[PW91] NbRbN2 (R-3m): average electron effective mass = 0.48 m0
[r²SCAN] ordered Sc0.125In0.5Al0.375N (Pm): average electron effective mass = 0.21 m0
[GGA-PBE] ordered Ge0.5Si0.5O2 (F-43m), in the SnSiO4 lattice: average electron effective mass = 0.35 m0
[LDA] ordered WS1.25Se0.75 (P3m1), (0001) biaxial strain, ε_∥ = -3%, ε_⊥ = 0: average electron effective mass = 0.47 m0